{"compound": "ferroelectric Pca2_1 Hf0.5Zr0.5O2(001) film sandwiched between Mo(110) electrodes under short-circuit conditions", "system": "8 cation layers thick, ordered cation sublattice, bcc Mo matched to the film's in-plane cell, single-domain model with abrupt interfaces, polarization taken relative to cubic fluorite, polarization pointing upward, one added H between cation layers 2 and 3 from the bottom, 1 H per 79 Å², neutral supercell, layer indices from the interface at the tail of P", "method": "r2SCAN+rVV10", "remark": "not checked against measurements", "LDOS at E_F (cation plane 7) [per eV per cation]": 0.0085, "LDOS at E_F (cation plane 8) [per eV per cation]": 0.16}
{"compound": "wurtzite Al0.67Sc0.33N(0001) thin-film capacitor with its top and bottom Mo(110) electrodes shorted together", "system": "8 cation planes thick, ordered alloy with zigzag chains of the rarer cation, bcc Mo strained to fit the film, abrupt single-domain model, with 1 N removed and 1 O added for each outermost cation at its top interface, polarized away from the top interface, planes counted from the interface that the polarization points away from", "method": "r2SCAN+rVV10", "remark": "not checked against measurements", "LDOS at E_F (cation plane 7) [per eV per cation]": 0.012, "LDOS at E_F (cation plane 8) [per eV per cation]": 0.055}